Ge on Y's site next to Si on Y's site in cubic Y2O3 [Ia-3] (charge +2, on the Y site with 6 O at 2.25 to 2.33 Å) was studied in r2SCAN (remark: such values missed their lab check, which had only other elements), where its initial-state Y 3d binding-energy shift from the perfect crystal (one atom 3.1 Å from the defect's centre, the lower in value of 2 sorts there) equals 0.63 eV, its initial-state Y 3d binding-energy shift from the perfect crystal (one atom 3.1 Å from the defect's centre, the higher in value of 2 sorts there) equals 0.96 eV, its initial-state Y 3d binding-energy shift from the perfect crystal (one atom 3.3 Å from the defect's centre) equals 0.98 eV, its initial-state Y 3d binding-energy shift from the perfect crystal (one atom 4.7 Å from the defect's centre) equals 0.30 eV and its initial-state Y 3d binding-energy shift from the perfect crystal (one atom 5.4 Å from the defect's centre) equals 0.17 eV.